DFT results

Compound  Space group  Case  Method  Remark  Result
sinoite (disilicon dinitride oxide)  -  F–P defect pair (F$_{O}$–P$_{Si}$), charge +1, spin 1/2, about C1 symmetry, nucleus: Si with 1 O at 1.61 Å and 3 N at 1.71 to 1.76 Å, 3.07 Å from the atom with the most spin  PBEsol on HSE06 geometries  -  net spin on the atom (in its Voronoi cell) 0.009 electrons
HfSiO4  I41/amd  La on Hf's site next to interstitial H, charge -1, spin 1/2, about C1 symmetry, nucleus: Hf with 8 O at 2.10 to 2.40 Å, 4.07 Å from the atom with the most spin  HSE06 hybrid DFT  this charge is never the stable one  net spin on the atom (in its Voronoi cell) 0.010 electrons; net s spin on the atom (in its PAW sphere) 0.001 electrons; net p spin on the atom (in its PAW sphere) 0.001 electrons; net d spin on the atom (in its PAW sphere) 0.010 electrons
aluminum nitride  -  Sc–H defect pair (Sc$_{Al}$–H$_{i}$), charge 0, spin 1/2, about Cs symmetry, nucleus: Sc with 1 H at 2.03 Å and 4 N at 2.05 to 2.11 Å, part of the defect, 2.03 Å from the atom with the most spin  DD-PBE0 on HSE06 geometries  this charge is never the stable one  net spin on the atom (in its Voronoi cell) 0.024 electrons
germanium  -  vacancy–F defect pair (V$_{Ge}$–F$_{i}$), at the measured lattice, charge 0, spin 1/2, about Cs symmetry, nucleus: Ge with 4 Ge at 2.44 to 2.47 Å, 6.08 Å from the atom with the most spin, mean of 2 alike  r2SCAN on HSE06 geometries  sensitive to the k-mesh  net spin on the atom (in its Voronoi cell) 0.017 electrons